Calculated properties

BaLa2Sc2O7 (P42/mnm)
functional: r²SCAN
rms thermal displacement of Ba atoms parallel to c at 298 K: 0.081 Å
rms thermal displacement of Ba atoms normal to the c axis at 298 K: 0.087 Å
rms thermal displacement of La atoms parallel to c at 298 K: 0.062 Å
rms thermal displacement of La atoms normal to the c axis at 298 K: 0.072 Å
rms thermal displacement of Sc atoms parallel to c at 298 K: 0.072 Å
rms thermal displacement of Sc atoms normal to the c axis at 298 K: 0.059 Å

ScIr3Si7 (R-3c)
functional: r²SCAN
rms thermal displacement of Sc atoms parallel to c at 298 K: 0.079 Å
rms thermal displacement of Sc atoms normal to the c axis at 298 K: 0.091 Å
rms thermal displacement of Ir atoms parallel to c at 298 K: 0.049 Å
rms thermal displacement of Ir atoms normal to the c axis at 298 K: 0.049 Å
rms thermal displacement of Si atoms parallel to c at 298 K: 0.067 Å
rms thermal displacement of Si atoms normal to the c axis at 298 K: 0.066 Å

Ti2Ru3Sb2 (R3m)
functional: r²SCAN
rms thermal displacement of Ti atoms parallel to c at 298 K: 0.065 Å
rms thermal displacement of Ti atoms normal to the c axis at 298 K: 0.065 Å
rms thermal displacement of Ru atoms parallel to c at 298 K: 0.057 Å
rms thermal displacement of Ru atoms normal to the c axis at 298 K: 0.057 Å
rms thermal displacement of Sb atoms parallel to c at 298 K: 0.061 Å
rms thermal displacement of Sb atoms normal to the c axis at 298 K: 0.060 Å

Rb2Li2GeO4 (P-1)
functional: r²SCAN
Rb a-axis RMS displacement at 298 K: 0.134 Å
rms displacement of Rb along the b axis at 298 K: 0.136 Å
rms thermal displacement of Rb atoms parallel to c at 298 K: 0.134 Å
Li a-axis RMS displacement at 298 K: 0.111 Å
rms displacement of Li along the b axis at 298 K: 0.108 Å
rms thermal displacement of Li atoms parallel to c at 298 K: 0.118 Å

GaTaO4 (Cmmm)
functional: r²SCAN
O a-axis RMS displacement at 298 K: 0.070 Å
rms displacement of O along the b axis at 298 K: 0.075 Å
rms thermal displacement of O atoms parallel to c at 298 K: 0.065 Å

BiPtScO6 (P42nm)
functional: r²SCAN
rms thermal displacement of O atoms parallel to c at 298 K: 0.067 Å
rms thermal displacement of O atoms normal to the c axis at 298 K: 0.092 Å

BaZnS2 (Pnma)
functional: r2SCAN+rVV10
S a-axis RMS displacement at 298 K: 0.136 Å
rms displacement of S along the b axis at 298 K: 0.100 Å
rms thermal displacement of S atoms parallel to c at 298 K: 0.104 Å

caesium hexafluorozirconate (P-3m1)
functional: r²SCAN
rms thermal displacement of Cs atoms parallel to c at 298 K: 0.152 Å
rms thermal displacement of Cs atoms normal to the c axis at 298 K: 0.141 Å
rms thermal displacement of Zr atoms parallel to c at 298 K: 0.128 Å
rms thermal displacement of Zr atoms normal to the c axis at 298 K: 0.114 Å
rms thermal displacement of F atoms parallel to c at 298 K: 0.177 Å
rms thermal displacement of F atoms normal to the c axis at 298 K: 0.170 Å

olivine-type lithium zinc chloride
functional: r²SCAN
Li a-axis RMS displacement at 298 K: 0.192 Å
rms displacement of Li along the b axis at 298 K: 0.194 Å
rms thermal displacement of Li atoms parallel to c at 298 K: 0.182 Å
Zn a-axis RMS displacement at 298 K: 0.146 Å
rms displacement of Zn along the b axis at 298 K: 0.146 Å
rms thermal displacement of Zn atoms parallel to c at 298 K: 0.114 Å

SrPt(BO3)2 (R-3)
functional: r²SCAN
rms thermal displacement of Sr atoms parallel to c at 298 K: 0.076 Å
rms thermal displacement of Sr atoms normal to the c axis at 298 K: 0.088 Å
rms thermal displacement of Pt atoms parallel to c at 298 K: 0.069 Å
rms thermal displacement of Pt atoms normal to the c axis at 298 K: 0.054 Å
rms thermal displacement of B atoms parallel to c at 298 K: 0.082 Å
rms thermal displacement of B atoms normal to the c axis at 298 K: 0.070 Å

ordered NiGe0.125Si0.875 (P-1)
functional: r²SCAN
Si a-axis RMS displacement at 298 K: 0.070 Å
rms displacement of Si along the b axis at 298 K: 0.071 Å
rms thermal displacement of Si atoms parallel to c at 298 K: 0.069 Å

RhSbS4 (C2/m)
functional: r2SCAN+rVV10
Rh a-axis RMS displacement at 298 K: 0.081 Å
rms displacement of Rh along the b axis at 298 K: 0.060 Å
rms thermal displacement of Rh atoms parallel to c at 298 K: 0.061 Å
Sb a-axis RMS displacement at 298 K: 0.103 Å
rms displacement of Sb along the b axis at 298 K: 0.067 Å
rms thermal displacement of Sb atoms parallel to c at 298 K: 0.068 Å

Ca5MnO6 (C2/m)
functional: r2SCAN+U
O a-axis RMS displacement at 298 K: 0.077 Å
rms displacement of O along the b axis at 298 K: 0.078 Å
rms thermal displacement of O atoms parallel to c at 298 K: 0.078 Å

BiTiRuO6 (P312)
functional: r²SCAN
rms thermal displacement of Bi atoms parallel to c at 298 K: 0.085 Å
rms thermal displacement of Bi atoms normal to the c axis at 298 K: 0.091 Å
rms thermal displacement of Ti atoms parallel to c at 298 K: 0.095 Å
rms thermal displacement of Ti atoms normal to the c axis at 298 K: 0.072 Å
rms thermal displacement of Ru atoms parallel to c at 298 K: 0.074 Å
rms thermal displacement of Ru atoms normal to the c axis at 298 K: 0.060 Å

Ba2CaB6O12 (R-3c)
functional: r²SCAN
rms thermal displacement of Ba atoms parallel to c at 298 K: 0.119 Å
rms thermal displacement of Ba atoms normal to the c axis at 298 K: 0.090 Å
rms thermal displacement of Ca atoms parallel to c at 298 K: 0.109 Å
rms thermal displacement of Ca atoms normal to the c axis at 298 K: 0.088 Å
rms thermal displacement of B atoms parallel to c at 298 K: 0.126 Å
rms thermal displacement of B atoms normal to the c axis at 298 K: 0.085 Å

LaAcO2Te (I4mm)
functional: r²SCAN
rms thermal displacement of La atoms parallel to c at 298 K: 0.082 Å
rms thermal displacement of La atoms normal to the c axis at 298 K: 0.078 Å
rms thermal displacement of Ac atoms parallel to c at 298 K: 0.082 Å
rms thermal displacement of Ac atoms normal to the c axis at 298 K: 0.075 Å
rms thermal displacement of O atoms parallel to c at 298 K: 0.098 Å
rms thermal displacement of O atoms normal to the c axis at 298 K: 0.083 Å

PdP2O7 (P21/c)
functional: r²SCAN
Pd a-axis RMS displacement at 298 K: 0.062 Å
rms displacement of Pd along the b axis at 298 K: 0.058 Å
rms thermal displacement of Pd atoms parallel to c at 298 K: 0.056 Å
P a-axis RMS displacement at 298 K: 0.065 Å
rms displacement of P along the b axis at 298 K: 0.068 Å
rms thermal displacement of P atoms parallel to c at 298 K: 0.066 Å

Al2Te2Se (Imm2)
functional: r2SCAN+rVV10
Se a-axis RMS displacement at 298 K: 0.161 Å
rms displacement of Se along the b axis at 298 K: 0.110 Å
rms thermal displacement of Se atoms parallel to c at 298 K: 0.105 Å

Ba2Zn2P2O (C2/m)
functional: r²SCAN
Ba a-axis RMS displacement at 298 K: 0.094 Å
rms displacement of Ba along the b axis at 298 K: 0.099 Å
rms thermal displacement of Ba atoms parallel to c at 298 K: 0.098 Å
Zn a-axis RMS displacement at 298 K: 0.094 Å
rms displacement of Zn along the b axis at 298 K: 0.090 Å
rms thermal displacement of Zn atoms parallel to c at 298 K: 0.107 Å

InVO4 (Pnc2)
functional: r²SCAN
In a-axis RMS displacement at 298 K: 0.066 Å
rms displacement of In along the b axis at 298 K: 0.071 Å
rms thermal displacement of In atoms parallel to c at 298 K: 0.070 Å
V a-axis RMS displacement at 298 K: 0.060 Å
rms displacement of V along the b axis at 298 K: 0.071 Å
rms thermal displacement of V atoms parallel to c at 298 K: 0.080 Å

Sr6ScCr(BO3)6 (R-3)
functional: r2SCAN+U
rms thermal displacement of Sr atoms parallel to c at 298 K: 0.080 Å
rms thermal displacement of Sr atoms normal to the c axis at 298 K: 0.081 Å
rms thermal displacement of Sc atoms parallel to c at 298 K: 0.066 Å
rms thermal displacement of Sc atoms normal to the c axis at 298 K: 0.070 Å
rms thermal displacement of Cr atoms parallel to c at 298 K: 0.057 Å
rms thermal displacement of Cr atoms normal to the c axis at 298 K: 0.065 Å

MnCrVSe4 (Cm)
functional: r²SCAN
Mn a-axis RMS displacement at 298 K: 0.103 Å
rms displacement of Mn along the b axis at 298 K: 0.104 Å
rms thermal displacement of Mn atoms parallel to c at 298 K: 0.097 Å
Cr a-axis RMS displacement at 298 K: 0.084 Å
rms displacement of Cr along the b axis at 298 K: 0.085 Å
rms thermal displacement of Cr atoms parallel to c at 298 K: 0.091 Å

MnInAlS4 (I-4)
functional: r²SCAN
rms thermal displacement of S atoms parallel to c at 298 K: 0.108 Å
rms thermal displacement of S atoms normal to the c axis at 298 K: 0.106 Å

TmCuS2 (Pnma)
functional: r²SCAN
S a-axis RMS displacement at 298 K: 0.091 Å
rms displacement of S along the b axis at 298 K: 0.087 Å
rms thermal displacement of S atoms parallel to c at 298 K: 0.090 Å

Hf3Pd4Bi2Sb2 (I-42m)
functional: r²SCAN
rms thermal displacement of Hf atoms parallel to c at 298 K: 0.073 Å
rms thermal displacement of Hf atoms normal to the c axis at 298 K: 0.072 Å
rms thermal displacement of Pd atoms parallel to c at 298 K: 0.079 Å
rms thermal displacement of Pd atoms normal to the c axis at 298 K: 0.079 Å
rms thermal displacement of Bi atoms parallel to c at 298 K: 0.071 Å
rms thermal displacement of Bi atoms normal to the c axis at 298 K: 0.086 Å

CdRhF6 (R-3)
functional: r²SCAN
rms thermal displacement of Cd atoms parallel to c at 298 K: 0.121 Å
rms thermal displacement of Cd atoms normal to the c axis at 298 K: 0.136 Å
rms thermal displacement of Rh atoms parallel to c at 298 K: 0.101 Å
rms thermal displacement of Rh atoms normal to the c axis at 298 K: 0.110 Å
rms thermal displacement of F atoms parallel to c at 298 K: 0.156 Å
rms thermal displacement of F atoms normal to the c axis at 298 K: 0.150 Å

ScNbSi2O8 (I-4m2)
functional: r²SCAN
rms thermal displacement of O atoms parallel to c at 298 K: 0.064 Å
rms thermal displacement of O atoms normal to the c axis at 298 K: 0.077 Å

Ba3Fe2PtO9 (P63mc)
functional: r2SCAN+U
rms thermal displacement of Ba atoms parallel to c at 298 K: 0.083 Å
rms thermal displacement of Ba atoms normal to the c axis at 298 K: 0.075 Å
rms thermal displacement of Fe atoms parallel to c at 298 K: 0.063 Å
rms thermal displacement of Fe atoms normal to the c axis at 298 K: 0.064 Å
rms thermal displacement of Pt atoms parallel to c at 298 K: 0.053 Å
rms thermal displacement of Pt atoms normal to the c axis at 298 K: 0.055 Å

RbAgZrSeS2 (P21/m)
functional: r2SCAN+rVV10
Zr a-axis RMS displacement at 298 K: 0.106 Å
rms displacement of Zr along the b axis at 298 K: 0.083 Å
rms thermal displacement of Zr atoms parallel to c at 298 K: 0.100 Å
Se a-axis RMS displacement at 298 K: 0.123 Å
rms displacement of Se along the b axis at 298 K: 0.109 Å
rms thermal displacement of Se atoms parallel to c at 298 K: 0.101 Å

CsTl2MnCl5 (I4/mcm)
functional: r2SCAN+U+rVV10
rms thermal displacement of Cl atoms parallel to c at 298 K: 0.164 Å
rms thermal displacement of Cl atoms normal to the c axis at 298 K: 0.170 Å

In2AlCrO6 (R3)
functional: r2SCAN+U
rms thermal displacement of In atoms parallel to c at 298 K: 0.067 Å
rms thermal displacement of In atoms normal to the c axis at 298 K: 0.057 Å
rms thermal displacement of Al atoms parallel to c at 298 K: 0.063 Å
rms thermal displacement of Al atoms normal to the c axis at 298 K: 0.059 Å
rms thermal displacement of Cr atoms parallel to c at 298 K: 0.056 Å
rms thermal displacement of Cr atoms normal to the c axis at 298 K: 0.052 Å

Nd3CuSiS7 (P63)
functional: r²SCAN
rms thermal displacement of S atoms parallel to c at 298 K: 0.089 Å
rms thermal displacement of S atoms normal to the c axis at 298 K: 0.086 Å